Calculated properties

ordered In0.25Al0.75As in P-43m, No. 215, Au-on-Al substitution (AuAl), ordered phase of the alloy by DD-RSH-CAM (remark: a lower state may be missing) => most positive thermodynamically stable charge state 1 e
luzonite Ga0.75Al0.25As, W-on-Al substitution (WAl), ordered phase of the alloy by HSE06 hybrid DFT => most positive thermodynamically stable charge state 1 e, minimum stable charge state -1 e
ordered In0.25Al0.75P in P-43m, No. 215, La-on-Al substitution (LaAl), ordered phase of the alloy by DD-RSH-CAM => most positive thermodynamically stable charge state 1 e, minimum stable charge state 0.00 e
cristobalite-like GeSe2 in I-42d, No. 122, Bi-on-Se substitution (BiSe) by DD-RSH-CAM (remark: a charge may not be stable; this method missed its lab check) => most positive thermodynamically stable charge state 3 e
Si2CN4 in Aea2, No. 41, Pb-on-C substitution (PbC) by HSE06 hybrid DFT (remark: a further charge may be stable) => most positive thermodynamically stable charge state 1 e
ordered Mg0.5Zn0.5O in Pmc21, No. 26, H interstitial defect (H_i), ordered phase of the alloy by r2SCAN with HSE06 band edges (remark: a lower state may be missing; a further charge may be stable) => most positive thermodynamically stable charge state 1 e, minimum stable charge state -1 e
rhombohedral Bi2Te3, Cd-on-Bi substitution (CdBi) by HSE06 hybrid DFT (remark: this method missed its lab check) => most positive thermodynamically stable charge state 0.00 e, minimum stable charge state -1 e
BiSbTe3 in P2/m, No. 10, N interstitial defect (N_i), ordered phase of the alloy by DD-RSH-CAM (remark: a lower state may be missing; a further charge may be stable; this method missed its lab check) => most positive thermodynamically stable charge state 0.00 e, minimum stable charge state -1 e